DFT results

reaction MoH2(EtCp)2* → MoH(EtCp)2* + H* on Mo(110) precovered with 9.1 CO per nm², A = 1.75 nm² by harmonic transition-state theory on rev-vdW-DF2 (remark: this method missed its lab check on clean surfaces' barriers; may be too fast, as any rise to the separated fragments isn't counted) → base-10 logarithm of the reaction probability per incident gas molecule at 300 °C, if not blocked by the layer 0.0
H₂O₂* → OOH* + H* on Ir(111) already carrying 7.8 × 10¹⁴ CO/cm², A = 1.03 nm² by harmonic transition-state theory on rev-vdW-DF2 (remark: this method missed its lab check on clean surfaces' barriers; the layer rearranges into a higher form than its reference, and a lower one may exist; any barrier to entering the layer is left out) → base-10 logarithm of the reaction probability per incident gas molecule at 300 °C, if not blocked by the layer -3.6
HI* dissociation into H* and I* on CO-covered Ru(0001) (CO coverage 9.8 nm⁻²), A = 1.02 nm² by harmonic transition-state theory on RPBE//rev-vdW-DF2 (remark: any barrier to entering the layer is left out; the saddle is mainly another motion than the bond's breaking) → base-10 logarithm of the reaction probability per incident gas molecule at 300 °C, if not blocked by the layer -8.2
reaction Rh(MeCp)(chd)* → Rh(cyclo[CH2CHCHCHCHCH])(MeCp)* + H* on Rh(211) precovered with 7.9 NH per nm², 1.78 nm² cell, chd: 1,3-cyclohexadiene by harmonic transition-state theory on RPBE//rev-vdW-DF2 (remark: the barrier may be too low, as DFT didn't follow the whole path; may be too fast, as any rise to the separated fragments isn't counted) → base-10 logarithm of the reaction probability per incident gas molecule at 300 °C, if not blocked by the layer -47.7
the reaction SiCl4* → SiCl3* + Cl* on Si-terminated NiSi2(111) precovered with 15.6 Si per nm², 1.15 nm² cell by harmonic transition-state theory on RPBE//rev-vdW-DF2 (remark: may be too fast, as any rise to the separated fragments isn't counted) → log10 of the probability of reaction per surface impingement from the gas at 300 °C -14.8
reaction Si2Cl6* → 2 SiCl3* on Co/Si-terminated CoSi(100) precovered with 20.5 Co per nm², A = 1.17 nm² by harmonic transition-state theory on r2SCAN+rVV10//rev-vdW-DF2 (remark: the same calculation in rev-vdW-DF2 missed its lab check on clean surfaces' barriers; the energy of spin polarization is rev-vdW-DF2's; the path may rise further; only an estimate, as no saddle converged; the slab's lower magnetic state isn't used; may be too fast, as any rise to the separated fragments isn't counted; further bonds break past the saddle) → log10 of the probability of reaction per surface impingement from the gas at 300 °C 0.0
reaction Ti(N(CH3)2)2Cl2* → Ti(N(CH3)2)Cl2* + N(CH3)2* on Si-terminated C54-TiSi2(111) precovered with 8.8 Cl per nm², A = 1.36 nm² by harmonic transition-state theory on rev-vdW-DF2 (remark: this method missed its lab check on clean surfaces' barriers; the surface itself rearranges; counts from the reactant's rearranged layer; the top may be too high, as its layer is in a higher form than the reactant's; the search may have missed a lower arrangement of the layer; may include a further rebuilding of the surface; DFT didn't follow the whole path; may be too fast, as any rise to the separated fragments isn't counted) → base-10 logarithm of the reaction probability per incident gas molecule at 300 °C, if not blocked by the layer -38.6